We ran BEEF-vdW on Bi substituting for Sb in YZrSb (I4/mmm, #139) (site fraction 1/10) and found that its DOS within ~0.4 eV of EF is 0.959 states/eV per atom.
We ran vdW-DF2 on a neutral vacancy on the Mg sublattice in MgZr2Pt2 (P4/mbm, #127) (supercell of 30 atoms) and found that its DOS within ~0.4 eV of EF is 0.684 states/eV per atom.
We ran hybrid DFT (HSE06) on Ti4NbNi3Ge4 (Pm, #6) and found that its DOS within ~0.4 eV of EF is 0.458 states/eV per atom.
We ran HSE03 on Ag substituting for Ir in L10 VIr (P4/mmm, #123) (site fraction 1/16) (remark: doubtful: the cells may differ in a second way, such as a distortion that only some of them made, so their differences needn't come from the stated change) and found that its DOS within ~0.4 eV of EF is 0.657 states/eV per atom.
When Te substituting for Se (3-fold site) in Chevrel-phase SrMo6Se8 (site fraction 1/16) is calculated with optPBE-vdW, the DOS within ~0.4 eV of EF is 0.384 states/eV per atom.
We ran DFT (r2SCAN) on Sc3S4 (Cmmm) and found that its DOS within ~0.4 eV of EF is 0.278 states/eV per atom.
When Ba substituting for K in cubic perovskite KFeF3 (site fraction 1/8) is calculated with DFT (PBEsol), the DOS within ~0.4 eV of EF is 0.662 states/eV per atom, the spin polarisation near the Fermi level is -99.98 %, the net spin magnetization integrated over the cell is 31 μ_B and the maximum local spin moment is 3.418 μ_B.
We ran r2SCAN+SOC on K substituting for Cs in Cs2TcF6 (P-3m1) (16.7% K) and found that its DOS within ~0.4 eV of EF is 0.891 states/eV per atom.
When Sr2AgPdAu8 (P-6m2, #187) is calculated with DFT (PBEsol) (remark: doubtful), the DOS within ~0.4 eV of EF is 0.298 states/eV per atom.
We ran v2-sregTM on a neutral Sc antisite on the Ga site (next to 8 Ga and 4 Hf) in ScHfGa6 (P4/mmm, #123) (supercell of 32 atoms) and found that its DOS within ~0.4 eV of EF is 0.380 states/eV per atom.
We ran DFT (PBEsol) on Ge substituting for Si in Sc6PdSi2 (P31m, #157) (site fraction 1/6) (remark: doubtful: the cells may differ in a second way, such as a distortion that only some of them made, so their differences needn't come from the stated change) and found that its DOS within ~0.4 eV of EF is 1.236 states/eV per atom.
We ran r2SCAN+rVV10 on Fe substituting for Nb (4-fold site) in Nb3Si2 (P4/mbm, #127) (Fe doping level: 8.33%) and found that its DOS within ~0.4 eV of EF is 0.479 states/eV per atom, its spin polarisation near the Fermi level is -14.89 %, its net spin magnetization integrated over the cell is 3.104 μ_B and its maximum local spin moment is 2.966 μ_B.
We ran mBEEF on neutral interstitial H in Nb2CN (P3m1, #156) (supercell of 32 atoms) and found that its DOS within ~0.4 eV of EF is 0.351 states/eV per atom.
We ran DFT (r2SCAN) on Sn substituting for Al in ZrRuAl (P31m, #157) (site fraction 1/9) and found that its DOS within ~0.4 eV of EF is 0.631 states/eV per atom.
We ran DFT (PBEsol) on Ta2MoGe2Si4 (C2, #5) and found that its DOS within ~0.4 eV of EF is 0.325 states/eV per atom.
When Pd substituting for Ge in L12 Fe3Ge (site fraction 1/8) is calculated with hybrid DFT (HSE06), the DOS within ~0.4 eV of EF is 0.430 states/eV per atom, the spin polarisation near the Fermi level is -43.75 % and the maximum local spin moment is 3.135 μ_B.
We ran HISS on ScHf2Pt2 (P4/mbm, #127) and found that its DOS within ~0.4 eV of EF is 0.652 states/eV per atom.
When Cu3SbTeS3 (Cm, #8) is calculated with DFT (PBEsol), the DOS within ~0.4 eV of EF is 0.429 states/eV per atom and the energy relative to the composition-weighted average of Cu3SbS4 and Cu3SbTe4 in their I-42m forms is 23.58 meV/atom.
We ran HSEsol on a neutral Ga vacancy in Ti2GaGe3 (Amm2) (54-atom cell) and found that its DOS within ~0.4 eV of EF is 0.307 states/eV per atom.
When a neutral vacancy on the Ir sublattice (next to 8 Ir and 4 Rh) in Ir3Rh2 (I4/mmm, #139) (supercell of 25 atoms) is calculated with WC, the DOS within ~0.4 eV of EF is 1.127 states/eV per atom.
We ran mBEEF on A15 Mo3Al (Pm-3n) and found that its DOS within ~0.4 eV of EF is 0.427 states/eV per atom.
We ran TASK on neutral interstitial O in VPt12Au3 (P4/mmm, #123) (supercell of 32 atoms) and found that its DOS within ~0.4 eV of EF is 0.921 states/eV per atom.
We ran hybrid DFT (HSE06) on Zr substituting for Nb in cubic Laves phase NbCr2 (site fraction 1/8) and found that its DOS within ~0.4 eV of EF is 0.602 states/eV per atom.
When a neutral Ru antisite on the Pt site (5-fold site) in Y2RuPt3Ga4 (P-4m2, #115) (supercell of 40 atoms) is calculated with DFT (PBEsol), the DOS within ~0.4 eV of EF is 0.522 states/eV per atom.